[HLE17] FePt6Ni (P4/mmm), +4.5% biaxial strain in the (001) plane: magnetization M = 0.20 μB per atom